DFT results

r2SCAN+rVV10 gives wurtzite-type AlN with charge-balanced vacancy concentrations of 4.17% on the cation sublattice and 4.17% on the N sublattice (stress-free, Al46N46 cell, single domain) a piezoelectric constant d33 of 6.6 pm/V, a piezoelectric constant d31 of -2.5 pm/V, a piezoelectric constant d15 of -2.4 pm/V and a piezoelectric constant d33,f of a clamped film (along c) of 4.96 pm/V.
r2SCAN meta-GGA predicts that ZnO (wurtzite), Na content 4.17% and Y content 4.17% of cation sites (stress-free, one quasi-random Zn44Na2Y2O48 cell, single domain) (remark: the same calculation in r2SCAN+rVV10 missed its lab check) has a piezoelectric constant d33 of 17.4 pm/V, a piezoelectric constant d31 of -8.0 pm/V, a piezoelectric constant d15 of -13.2 pm/V and a piezoelectric constant d33,f of a clamped film (along c) of 8.05 pm/V.
r2SCAN meta-GGA predicts that AlN (wurtzite), Be content 4.17% and Sn content 4.17% of cation sites (stress-free, one quasi-random Al44Be2Sn2N48 cell, single domain) (remark: the same calculation in r2SCAN+rVV10 missed its lab check) has a piezoelectric constant d33 of 5.0 pm/V, a piezoelectric constant d31 of -2.0 pm/V, a piezoelectric constant d15 of -2.4 pm/V and a piezoelectric constant d33,f of a clamped film (along c) of 3.86 pm/V.
HSE06 hybrid DFT predicts that wurtzite AlN with 16.7% Sc on the cation sublattice, the Sc atoms filling neighboring basal planes in turn (stress-free, Al40Sc8N48 cell, single domain) has a piezoelectric constant d33 of 7.2 pm/V, a piezoelectric constant d31 of -2.9 pm/V, a piezoelectric constant d15 of -3.7 pm/V and a piezoelectric constant d33,f of a clamped film (along c) of 4.97 pm/V.
r2SCAN meta-GGA gives wurtzite AlN in which Be replaces 4.17% of the cations and O replaces 4.17% of the anions (stress-free, one quasi-random Al46Be2N46O2 cell, single domain) (remark: the same calculation in r2SCAN+rVV10 missed its lab check) a piezoelectric constant d33 of 5.0 pm/V, a piezoelectric constant d31 of -2.0 pm/V, a piezoelectric constant d15 of -2.2 pm/V and a piezoelectric constant d33,f of a clamped film (along c) of 3.92 pm/V.
r2SCAN meta-GGA gives polar orthorhombic (Pca21) ZrO2 with Be on 9.38% of the cation sites and compensating vacancies on 4.69% of the O sites (stress-free, one quasi-random Zr29Be3O61 cell, single domain, axis 1 the long one and 3 along the polarization as counted from fluorite) (remark: not checked against measurements; a more distorted form of the stress-free polar phase is lower) a piezoelectric constant d33 of 0.7 pm/V, a piezoelectric constant d31 of -0.6 pm/V, a piezoelectric constant d32 of -1.3 pm/V, a piezoelectric constant d15 of 0.9 pm/V, a piezoelectric constant d24 of 9.3 pm/V and a piezoelectric constant d33,f of a clamped film (along c) of 0.04 pm/V.